Simulation summary

Q: What does HSE06 give for a vacancy on the O sublattice adjacent to Ga incorporated on the Hf sublattice ($\mathrm{V_{O}}$–$\mathrm{Ga_{Hf}}$) in ordered Hf$_{0.5}$Zr$_{0.5}$O$_{2}$ (Pc) (polar orthorhombic phase, Hf and Zr in alternate (001) planes, charge +2, spin 1/2, on the O site with 2 Hf and 1 Zr at a mean 2.11 Å, about C1 symmetry, nucleus: O with 2 Hf at 2.01 to 2.21 Å and 1 Zr at 2.15 Å, 2.7 Å from the atom with the most spin)?
A: The a$_{iso}$(¹⁷O) is -5.97 MHz, the anisotropic ¹⁷O hyperfine coupling constant b (A∥ = a + 2b) is -6.68 MHz, the C$_{Q}$(¹⁷O) is 1.78 MHz, the η$_{Q}$ is 0.54, the atomic spin population (Voronoi partitioning) is 0.036 electrons and the N$_{s}$↑ − N$_{s}$↓ in the atom's PAW sphere is 0.001 electrons.

Q: What does PBEsol on HSE06 geometries give for Ir at an interstitial site ($\mathrm{Ir_{i}}$) in α-aluminium oxide (R-3c) (charge +2, spin 1/2, about Ci symmetry, nucleus: O with 4 Al at 1.90 to 2.15 Å and 1 Ir at 2.03 Å, 2.03 Å from the atom with the most spin, mean of 4 alike)?
A: The a$_{iso}$(¹⁷O) is -3.40 MHz, the anisotropic ¹⁷O hyperfine coupling constant b (A∥ = a + 2b) is -1.71 MHz, the C$_{Q}$(¹⁷O) is -4.12 MHz and the atomic spin population (Voronoi partitioning) is 0.007 electrons.

Task: estimate the r²SCAN on HSE06 geometries result for W incorporated on the Hf sublattice ($\mathrm{W_{Hf}}$) in o-hafnium dioxide (Pca2$_{1}$) (charge -3, spin 1/2, about C1 symmetry, nucleus: O with 1 W at 2.03 Å and 3 Hf at 2.04 to 2.86 Å, 2.03 Å from the atom with the most spin) (remark: the electron may be partly the host's own; in a test radical the isotropic part was over 25% off the all-electron value).
Answer: a$_{iso}$(¹⁷O) -4.00 MHz and anisotropic ¹⁷O hyperfine coupling constant b (A∥ = a + 2b) -6.73 MHz

Task: estimate the HSE06 result for H at an interstitial site adjacent to Ta incorporated on the Zr sublattice ($\mathrm{H_{i}}$–$\mathrm{Ta_{Zr}}$) in baddeleyite (zirconium oxide) (charge -1, spin 1/2, about C1 symmetry, nucleus: O with 2 Zr at 2.03 to 2.16 Å and 1 Ta at 2.07 Å, 2.07 Å from the atom with the most spin).
Answer: a$_{iso}$(¹⁷O) 5.89 MHz, anisotropic ¹⁷O hyperfine coupling constant b (A∥ = a + 2b) -2.48 MHz, C$_{Q}$(¹⁷O) -1.23 MHz, η$_{Q}$ 0.54, atomic spin population (Voronoi partitioning) 0.037 electrons and N$_{s}$↑ − N$_{s}$↓ in the atom's PAW sphere -0.001 electrons

Task: estimate the DD-PBE0 on HSE06 geometries result for Re on Ga's site in InGaZnO4 (P2/m) (Ga and Zn ordered in rows, charge +2, spin 1, about Cs symmetry, nucleus: O with 1 Re at 1.81 Å and 2 Zn at 2.08 Å, 1.81 Å from the atom with the most spin).
Answer: a$_{iso}$(¹⁷O) -3.74 MHz, anisotropic ¹⁷O hyperfine coupling constant b (A∥ = a + 2b) -10.6 MHz, C$_{Q}$(¹⁷O) 5.76 MHz and atomic spin population (Voronoi partitioning) 0.108 electrons

Q: What does DD-PBE0 on HSE06 geometries give for Ti incorporated on the Hf sublattice adjacent to P incorporated on the Si sublattice ($\mathrm{Ti_{Hf}}$–$\mathrm{P_{Si}}$) in zircon-type hafnium orthosilicate (charge 0, spin 1/2, about C2v symmetry, nucleus: O with 1 Si at 1.62 Å, 1 Hf at 2.10 Å and 1 Ti at 2.14 Å, 2.14 Å from the atom with the most spin, mean of 2 alike)?
A: The a$_{iso}$(¹⁷O) is 1.89 MHz, the anisotropic ¹⁷O hyperfine coupling constant b (A∥ = a + 2b) is -1.62 MHz and the atomic spin population (Voronoi partitioning) is 0.009 electrons.

Q: What does r²SCAN on HSE06 geometries give for Mn incorporated on the Mg sublattice ($\mathrm{Mn_{Mg}}$) in MgO (magnesia) (Fm-3m) (charge +1, spin 2, about D4h symmetry, nucleus: O with 1 Mn at 1.98 Å and 5 Mg at 2.12 to 2.26 Å, 1.98 Å from the atom with the most spin, mean of 4 alike) (remark: in a test radical the isotropic part was over 25% off the all-electron value)?
A: The a$_{iso}$(¹⁷O) is -3.00 MHz and the anisotropic ¹⁷O hyperfine coupling constant b (A∥ = a + 2b) is 1.49 MHz.

Task: estimate the DD-PBE0 on HSE06 geometries result for Al incorporated on the Y sublattice ($\mathrm{Al_{Y}}$) in cubic yttrium(III) oxide (Ia-3) (charge +1, spin 1/2, on the Y site with 6 O at a mean 2.28 Å, about C1 symmetry, nucleus: O with 4 Y at 2.23 to 2.36 Å, 2.76 Å from the atom with the most spin).
Answer: a$_{iso}$(¹⁷O) -13.3 MHz, anisotropic ¹⁷O hyperfine coupling constant b (A∥ = a + 2b) -10.8 MHz, C$_{Q}$(¹⁷O) 1.00 MHz and atomic spin population (Voronoi partitioning) 0.060 electrons

Task: estimate the HSE06 result for Cu at an interstitial site adjacent to Ge incorporated on the Si sublattice ($\mathrm{Cu_{i}}$–$\mathrm{Ge_{Si}}$) in low quartz (silicon dioxide) (charge +2, spin 1/2, about C1 symmetry, nucleus: O with 2 Si at 1.65 to 1.67 Å and 1 Cu at 2.24 Å, 2.24 Å from the atom with the most spin).
Answer: a$_{iso}$(¹⁷O) -19.9 MHz, anisotropic ¹⁷O hyperfine coupling constant b (A∥ = a + 2b) -6.64 MHz, atomic spin population (Voronoi partitioning) 0.032 electrons, N$_{s}$↑ − N$_{s}$↓ in the atom's PAW sphere 0.003 electrons and N$_{p}$↑ − N$_{p}$↓ in the atom's PAW sphere 0.029 electrons

Task: estimate the PBEsol on HSE06 geometries result for Zn incorporated on the Sn sublattice adjacent to N incorporated on the O sublattice ($\mathrm{Zn_{Sn}}$–$\mathrm{N_{O}}$) in cassiterite (stannic oxide) (charge +2, spin 1/2, about C1 symmetry, nucleus: O with 1 N at 1.35 Å and 2 Sn at 2.14 to 2.30 Å, 1.35 Å from the atom with the most spin).
Answer: a$_{iso}$(¹⁷O) -11.9 MHz, anisotropic ¹⁷O hyperfine coupling constant b (A∥ = a + 2b) -32.2 MHz, C$_{Q}$(¹⁷O) -10.5 MHz and atomic spin population (Voronoi partitioning) 0.191 electrons

Task: estimate the HSE06 result for Zn incorporated on the La sublattice ($\mathrm{Zn_{La}}$) in hexagonal lanthanum(III) oxide (charge +2, spin 3/2, about C3v symmetry, nucleus: O with 1 Zn at 2.00 Å and 3 La at 2.43 to 2.61 Å, 3.13 Å from the atom with the most spin, mean of 3 alike) (remark: a lower, rearranged state exists; the ground state is unsure).
Answer: a$_{iso}$(¹⁷O) -2.29 MHz, anisotropic ¹⁷O hyperfine coupling constant b (A∥ = a + 2b) -2.02 MHz, C$_{Q}$(¹⁷O) -2.73 MHz, η$_{Q}$ 0.54, atomic spin population (Voronoi partitioning) 0.057 electrons and N$_{s}$↑ − N$_{s}$↓ in the atom's PAW sphere 0.001 electrons

Task: estimate the r²SCAN on HSE06 geometries result for Si incorporated on the Ga sublattice adjacent to O incorporated on the P sublattice ($\mathrm{Si_{Ga}}$–$\mathrm{O_{P}}$) in zinc-blende gallium(III) phosphide (charge +1, spin 1/2, about Cs symmetry, nucleus: O with 1 Si at 1.64 Å and 1 Ga at 2.00 Å, part of the defect, 2.96 Å from the atom with the most spin) (remark: this charge is never the stable one; in a test radical the isotropic part was over 25% off the all-electron value).
Answer: a$_{iso}$(¹⁷O) -146 MHz and anisotropic ¹⁷O hyperfine coupling constant b (A∥ = a + 2b) -4.94 MHz

Task: estimate the HSE06 result for Mn incorporated on the Ti sublattice ($\mathrm{Mn_{Ti}}$) in antiferrodistortive strontium titanium oxide (charge -1, spin 2, about C1 symmetry, nucleus: O with 1 Ti at 1.93 Å, 1 Mn at 1.95 Å and 4 Sr at 2.62 to 2.87 Å, 1.95 Å from the atom with the most spin) (remark: some of the distortion may be the host's own).
Answer: a$_{iso}$(¹⁷O) -2.49 MHz, anisotropic ¹⁷O hyperfine coupling constant b (A∥ = a + 2b) 0.93 MHz, C$_{Q}$(¹⁷O) -2.87 MHz, η$_{Q}$ 0.11, atomic spin population (Voronoi partitioning) 0.025 electrons and N$_{s}$↑ − N$_{s}$↓ in the atom's PAW sphere 0.001 electrons

Task: estimate the PBEsol on HSE06 geometries result for Mg incorporated on the Ga sublattice adjacent to C incorporated on the O sublattice ($\mathrm{Mg_{Ga}}$–$\mathrm{C_{O}}$) in monoclinic gallia (charge 0, spin 1/2, on the O site with 3 Ga at a mean 1.91 Å and the Ga site with 6 O at a mean 2.00 Å, about C1 symmetry, nucleus: O with 3 Ga at 1.84 to 1.91 Å, 2.94 Å from the atom with the most spin).
Answer: a$_{iso}$(¹⁷O) -22.5 MHz, anisotropic ¹⁷O hyperfine coupling constant b (A∥ = a + 2b) -4.60 MHz, C$_{Q}$(¹⁷O) 6.41 MHz and atomic spin population (Voronoi partitioning) 0.030 electrons

Task: estimate the PBEsol on HSE06 geometries result for H at an interstitial site adjacent to Mg incorporated on the Ti sublattice ($\mathrm{H_{i}}$–$\mathrm{Mg_{Ti}}$) in rutile (titania) (charge 0, spin 1/2, about C1 symmetry, nucleus: O with 3 Ti at 1.92 to 2.01 Å, 2.69 Å from the atom with the most spin) (remark: this charge is never the stable one).
Answer: a$_{iso}$(¹⁷O) -2.99 MHz, anisotropic ¹⁷O hyperfine coupling constant b (A∥ = a + 2b) -6.73 MHz, C$_{Q}$(¹⁷O) 1.04 MHz and atomic spin population (Voronoi partitioning) 0.042 electrons